DFT results

DFT (r2SCAN) predicts that Rh5Zn2GeB2 in P4/mbm, no. 127 has a single-crystal elastic constant C11 of 325 GPa, a single-crystal elastic constant C12 of 183 GPa, a single-crystal elastic constant C13 of 151 GPa, a single-crystal elastic constant C33 of 425 GPa, a single-crystal elastic constant C44 of 78.4 GPa and a single-crystal elastic constant C66 of 84.7 GPa.